{"compound": "BaHg2Sn2", "space_group": "P42/mnm", "method": "r²SCAN", "energy of formation [eV per atom]": -0.36}
{"compound": "cubic LuMgRhSn", "space_group": "F4̄3m", "method": "r²SCAN", "energy of formation [eV per atom]": -0.58}
{"compound": "Mn2OSe", "space_group": "Pna21", "method": "r²SCAN", "energy of formation [eV per atom]": -1.42}
{"compound": "rhombohedral Mn₂TiRuO₆", "space_group": "R3", "method": "r2SCAN+U", "energy of formation [eV per atom]": -2.18}
{"compound": "orthorhombic SrCuPt₂O₆", "space_group": "Cmmm", "method": "r²SCAN", "energy of formation [eV per atom]": -1.18}
{"compound": "tetragonal Na₄TiSe₄", "space_group": "P4̄2₁c", "method": "r²SCAN", "energy of formation [eV per atom]": -1.33}
{"compound": "monoclinic MnFeO₂(OH)₂", "space_group": "Cc", "method": "r2SCAN+U", "energy of formation [eV per atom]": -1.57}
{"compound": "tetragonal SrAcCo₂O₆", "space_group": "P4/mmm", "method": "r²SCAN", "energy of formation [eV per atom]": -2.25}
{"compound": "CuTcO4", "space_group": "I-4", "method": "r²SCAN", "energy of formation [eV per atom]": -1.25}
{"compound": "Li3BeCd2P3", "space_group": "Cc", "method": "r²SCAN", "energy of formation [eV per atom]": -0.56}
{"compound": "monoclinic ordered Cs₀.₆Na₀.₂Li₀.₂F", "space_group": "Cm", "method": "r2SCAN0", "energy of formation [eV per atom]": -2.94}
{"compound": "tetragonal PdAuHg", "space_group": "P4mm", "method": "r²SCAN", "energy of formation [eV per atom]": -0.12}
{"compound": "monoclinic PbBe(OH)₄", "space_group": "P2₁", "method": "r2SCAN+rVV10", "energy of formation [eV per atom]": -1.47}
{"compound": "cubic SrCr₂O₄", "space_group": "Fd3̄m", "method": "r²SCAN", "energy of formation [eV per atom]": -2.54}
{"compound": "orthorhombic RbCuS₂", "space_group": "Cmcm", "method": "r²SCAN", "energy of formation [eV per atom]": -0.68}
{"compound": "cubic B₂O₃", "space_group": "I2₁3", "method": "r²SCAN", "energy of formation [eV per atom]": -2.51, "experiment": "B2O3 (hexagonal, P3121): formation enthalpy = -1272 kJ/mol"}
{"compound": "orthorhombic HfMnAs", "space_group": "Pnma", "method": "r²SCAN", "energy of formation [eV per atom]": -0.76}
{"compound": "orthorhombic CaSc₂S₄", "space_group": "Pnma", "method": "r²SCAN", "energy of formation [eV per atom]": -2.28}
{"compound": "cubic Cs₂MnVBr₆", "space_group": "Fm3̄m", "method": "GGA-PBE", "energy of formation [eV per atom]": -1.19}
{"compound": "tetragonal Cu₂WS₄", "space_group": "I4̄2m", "method": "HSE", "energy of formation [eV per atom]": -0.52}
{"compound": "triclinic C₇H₅N₃S₂", "space_group": "P1", "method": "r2SCAN+D4", "energy of formation [eV per atom]": 0.19}
{"compound": "trigonal Mg₂ThI₆", "space_group": "P3m1", "method": "r2SCAN+rVV10", "energy of formation [eV per atom]": -1.22}
{"compound": "tetragonal LaRuRhAs₂", "space_group": "I4̄m2", "method": "r²SCAN", "energy of formation [eV per atom]": -0.94}
{"compound": "tetragonal Rb₂NaHoF₆", "space_group": "I4/m", "method": "HSE", "energy of formation [eV per atom]": -3.46}